DFT results

r2SCAN ΔSCF on r2SCAN+rVV10 geometries gives a surface Hf atom (bonded to 4 F and 4 O; 2.2 Å below the adsorbate-free surface's top heavy atom) beside intact adsorbed H2S on fluorinated m-HfO₂(-111) at a coverage of 18.3 F atoms nm⁻² (coverage 0.76 × 10¹⁴ cm⁻²) (remark: its lab check passed, but had no case like this; the surface is metastable, as it has a lower form; a bond of the surface opens; less sure for a transition metal in a compound) a Hf 4f7/2 chemical shift referenced to the substrate's own Hf 4f7/2 line of 1.00 eV, an initial-state contribution to the substrate-referenced hafnium 4f7/2 binding-energy shift of 0.67 eV and a Hf 4f7/2 XPS shift due to final-state effects, measured from the substrate's own peak of 0.33 eV.